Mg2AgAlTe4 (I-42m); DFT-PBEsol; Θ_D (elastic) 183.6 K
BaCa3O4 (P63/mmc); DFT-PBEsol; Θ_D (elastic) 424.4 K
MgAs2O4 (C2/m); MACE-MPA-0 (machine-learned potential); Θ_D (elastic) 323.0 K
CsCa2InCl6 (R3); DFT-PBEsol; Θ_D (elastic) 197.7 K
magnesium orthotitanate (Mg2TiO4) (C2/m); DFT-PBEsol; Θ_D (elastic) 585.7 K
InAlBSb3 (P3m1); DFT-PBEsol; Θ_D (elastic) 251.6 K
RbNaCdSnS4 (I-4); DFT-PBEsol; Θ_D (elastic) 200.8 K
FeMoAl (P-3m1); EAM (force field) (remark: not the ground state; doubtful: it relaxed to a cell whose proportions differ from the given one's by over 8%); Θ_D (elastic) 352.8 K
Ir2MgAl (P4/mmm); HSE03; Θ_D (elastic) 417.7 K
Sc2TiC2 (C2/c); DFT-PBEsol; Θ_D (elastic) 691.8 K
TaNbWCu (P4mm); DFT-PBEsol; Θ_D (elastic) 302.0 K
Sr2PdPt (R3m); WC; Θ_D (elastic) 125.9 K
CdSn2ZnO4 (Pm); DFT-PBEsol; Θ_D (elastic) 288.2 K
KLiMgTe2 (P3m1); hybrid DFT (HSE06); Θ_D (elastic) 209.7 K
Cs2Fe4Se3S (Amm2); DFT-PBEsol; Θ_D (elastic) 317.9 K
Zn2Sn2PAs3 (C2); DFT-PBEsol; Θ_D (elastic) 290.5 K